Calculated properties

Q: What does r2SCAN meta-GGA give for Ba2Zn2Si (C2/m)?
A: The ρ × λ (worst axis) is 72.1 ×10⁻¹⁶ Ω m² and the current spin polarization is -19 %.

Q: What does r2SCAN meta-GGA give for Rh2PtZn3 (P4/mmm)?
A: The ρ × λ (worst axis) is 14.2 ×10⁻¹⁶ Ω m².

Task: estimate the r2SCAN meta-GGA result for Cu₂Hf₃Sc (No. 99).
Answer: ρ × λ (worst axis) 26.8 ×10⁻¹⁶ Ω m² and current spin polarization -4 %

Q: What does r2SCAN meta-GGA give for AuCaSrZn (No. 38)?
A: The ρ × λ (worst axis) is 29.7 ×10⁻¹⁶ Ω m².

Task: estimate the r2SCAN meta-GGA result for AgIrLa₂Zn (No. 11).
Answer: ρ × λ (worst axis) 36.1 ×10⁻¹⁶ Ω m²

Q: What does r2SCAN meta-GGA give for PtSc₂Zn₂ (No. 65)?
A: The ρ × λ (worst axis) is 24.5 ×10⁻¹⁶ Ω m².

Task: estimate the r2SCAN meta-GGA result for RuTi₃ (No. 71).
Answer: ρ × λ (worst axis) 13.0 ×10⁻¹⁶ Ω m²

Q: What does r2SCAN meta-GGA give for Ag₂Ca₆Rh (No. 189)?
A: The ρ × λ (worst axis) is 35.6 ×10⁻¹⁶ Ω m².

Q: What does r2SCAN meta-GGA give for Al₂Ni₅Ti (No. 139)?
A: The ρ × λ (worst axis) is 26.5 ×10⁻¹⁶ Ω m².

Task: estimate the r2SCAN meta-GGA result for Au₂CuSr (No. 166).
Answer: ρ × λ (worst axis) 44.0 ×10⁻¹⁶ Ω m²

Q: What does r2SCAN meta-GGA give for GeO₄Rh (No. 109)?
A: The ρ × λ (worst axis) is 177 ×10⁻¹⁶ Ω m² and the current spin polarization is -99 %.

Task: estimate the r2SCAN meta-GGA result for Au14GeSb (Amm2).
Answer: ρ × λ (worst axis) 16.1 ×10⁻¹⁶ Ω m²

Q: What does r2SCAN meta-GGA give for TiWC2 (R-3m)?
A: The ρ × λ (worst axis) is 13.5 ×10⁻¹⁶ Ω m².

Q: What does r2SCAN meta-GGA give for CPt₂Zr₆ (No. 14)?
A: The ρ × λ (worst axis) is 57.8 ×10⁻¹⁶ Ω m².

Q: What does r2SCAN meta-GGA give for HfRh₅Ti₂ (No. 55)?
A: The ρ × λ (worst axis) is 26.0 ×10⁻¹⁶ Ω m².

Task: estimate the r2SCAN meta-GGA result for Ir2Cu3 (R-3m).
Answer: ρ × λ (worst axis) 17.8 ×10⁻¹⁶ Ω m²

Task: estimate the r2SCAN meta-GGA result for Zr3FeAu (Fmmm).
Answer: ρ × λ (worst axis) 35.3 ×10⁻¹⁶ Ω m²

Q: What does r2SCAN meta-GGA give for CaMgZnGa2 (I-4m2)?
A: The ρ × λ (worst axis) is 13.3 ×10⁻¹⁶ Ω m².

Task: estimate the r2SCAN meta-GGA result for MnRh₂Zn (No. 123).
Answer: ρ × λ (worst axis) 15.6 ×10⁻¹⁶ Ω m²

Task: estimate the r²SCAN+rVV10 result for AgBiIn (No. 71).
Answer: ρ × λ (worst axis) 15.7 ×10⁻¹⁶ Ω m²

Q: What does r2SCAN meta-GGA give for CrB₄ (chromium tetraboride) (No. 71)?
A: The ρ × λ (worst axis) is 98.1 ×10⁻¹⁶ Ω m².

Q: What does r2SCAN meta-GGA give for AuRhZn₄ (No. 71)?
A: The ρ × λ (worst axis) is 25.4 ×10⁻¹⁶ Ω m².

Task: estimate the r²SCAN+rVV10 result for Bi₅La₆Sn (No. 12).
Answer: ρ × λ (worst axis) 38.3 ×10⁻¹⁶ Ω m²

Q: What does r²SCAN+rVV10 give for Li3Ba6I14 (P3)?
A: The ρ × λ (worst axis) is 717 ×10⁻¹⁶ Ω m².

Q: What does r2SCAN meta-GGA give for N₄NbTi₂Zr (No. 10)?
A: The ρ × λ (worst axis) is 8.53 ×10⁻¹⁶ Ω m².

Task: estimate the r2SCAN meta-GGA result for CuSnY₂ (No. 11).
Answer: ρ × λ (worst axis) 43.7 ×10⁻¹⁶ Ω m² and current spin polarization 38 %

Q: What does r2SCAN meta-GGA give for Cu₂DySi₂ (No. 139)?
A: The ρ × λ (worst axis) is 17.0 ×10⁻¹⁶ Ω m².

Task: estimate the r2SCAN meta-GGA result for AuPd₄ (No. 71).
Answer: ρ × λ (worst axis) 10.1 ×10⁻¹⁶ Ω m² and current spin polarization 20 %

Task: estimate the r2SCAN meta-GGA result for Ga₃Ir₂V₃ (No. 189).
Answer: ρ × λ (worst axis) 56.8 ×10⁻¹⁶ Ω m²

Q: What does r2SCAN meta-GGA give for Ca₂Ga₃Ni₄Sn (No. 115)?
A: The ρ × λ (worst axis) is 25.7 ×10⁻¹⁶ Ω m².

Q: What does r2SCAN meta-GGA give for Ca₄Pd (No. 141)?
A: The ρ × λ (worst axis) is 29.2 ×10⁻¹⁶ Ω m².

Q: What does r2SCAN meta-GGA give for AgPt₄ (No. 139)?
A: The ρ × λ (worst axis) is 12.9 ×10⁻¹⁶ Ω m² and the current spin polarization is 12 %.